When O₂ on amorphous Ta₂O₅ with 4.7 OH/nm² (associative (non-dissociative) adsorption at 0.79 nm⁻²) is calculated with r²SCAN+rVV10 (remark: one small patch, and a learned potential made the glass; the surface is metastable, as it has a lower form), the minimum nonbonded O(ads)···Ta(surf) distance is 3.65 Å and the largest Δd(O-O) on adsorption is 0.001 Å.